DFT results

amorphous InGaZnO4, O atom (neighbours Ga at 1.85 Å (which has 4 O), Ga at 1.87 Å (3 O), Zn at 2.03 Å (4 O); 2.32 Å from the defect) at an O vacancy holding one H (charge -1; as H on metal; the missing O was bonded to 1 In, 1 Ga and 2 Zn; nearest metals Zn at 1.9 Å, Zn at 2.1 Å, In at 2.7 Å, Ga at 2.7 Å and Zn at 3.1 Å); HSE06 on r2SCAN geometries (remark: such values missed their lab check; a learned potential made the glass; metals trap two of the electrons, and in HSE06 such forms are almost never as stable as charge +1); oxygen-17 quadrupolar coupling C_Q: 5.88 MHz; asymmetry parameter η of the electric field gradient tensor: 0.28
amorphous 1:3:6 indium-gallium-zinc oxide, O atom (bonded to 2 Ga and 2 Zn; 2.66 Å from the defect) at an O vacancy (charge 0; the missing O was bonded to 2 Ga and 1 Zn; nearest metals Ga at 1.3 Å, Ga at 1.7 Å, Zn at 2.3 Å, Ga at 3.1 Å and Zn at 3.1 Å); r²SCAN (remark: such values missed their lab check; a learned potential made the glass); oxygen-17 quadrupolar coupling C_Q: -1.91 MHz; asymmetry parameter η of the electric field gradient tensor: 0.52
amorphous 4:2:3 indium-gallium-zinc oxide, O atom (bonded to 2 In and 2 Ga; 2.77 Å from the defect) at an O vacancy holding one H (charge +1; as H on metal; the missing O was bonded to 3 In and 1 Zn; nearest metals In at 2.1 Å, In at 2.3 Å, Zn at 2.3 Å, In at 2.4 Å and Zn at 3.2 Å); LAK on r2SCAN geometries (remark: such values missed their lab check; a learned potential made the glass); oxygen-17 quadrupolar coupling C_Q: 1.84 MHz
amorphous 5:1:3 indium-gallium-zinc oxide, O atom (bonded to 3 In and 1 Ga at 1.88 to 2.25 Å), pristine, quenched model 2; r²SCAN (remark: such values missed their lab check; a learned potential made the glass); oxygen-17 quadrupolar coupling C_Q: 2.27 MHz; asymmetry parameter η of the electric field gradient tensor: 0.44